crystal	space group	case	functional	result
ScCu2	P6/mmm, #191	with the lattice vectors of ScZn2	HSE	electronic density of states near the Fermi level (within about 0.2 eV) 0.571 states/eV per atom; avg. Fermi velocity v_F 5.557 10⁵ m/s
ordered Ge0.5Sn2.5C	Pmm2, #25	-	r²SCAN	electronic density of states near the Fermi level (within about 0.2 eV) 0.223 states/eV per atom